First-principles data

Q: What does HSE06 hybrid DFT give for ScInTe2 (R-3m)?
A: The K0 is 34 GPa.

Q: What does SevenNet-l3i5 (machine-learned potential) give for B5PAs4 (R3m)?
A: The K0 is 130 GPa.

Task: estimate the PET-OMat-S (machine-learned potential) result for HfPd3Si4 (Pm).
Answer: K0 126 GPa

Q: What does SevenNet-l3i5 (machine-learned potential) give for CuPd5Cd2 (I4/mmm)?
A: The K0 is 133 GPa.

Task: estimate the MACE-MPA-0 (machine-learned potential) result for YCu2As2 (P-3m1).
Answer: K0 91 GPa

Q: What does MACE-MPA-0 (machine-learned potential) give for RuCu3Al8 (C222)?
A: The K0 is 119 GPa.

Q: What does MACE-MPA-0 (machine-learned potential) give for SrCaFeH6 (F-43m)?
A: The K0 is 56 GPa.

Q: What does vdW-DF2 give for SrScIr2Ga2 (P-3m1)?
A: The K0 is 71 GPa.